HSE06 gives YbTe (ytterbium(II) telluride) (Fm-3m) a calculated band gap of 1.08 eV. As measured, it has a band gap of 1.8 eV (rock salt).
r²SCAN predicts that CaAu4Al2 (I4/mmm) has a bulk modulus B of 115 GPa.
GW (G₀W₀@r2SCAN) predicts that ordered Sc0.125Al0.875N (Cm) has a calculated band gap of 5.97 eV.
HSE06 gives SrGaH5 (Pnma) a calculated minimum vertical gap between the valence and conduction bands of 4.74 eV and a calculated band gap in the presence of spin-orbit coupling of 4.60 eV.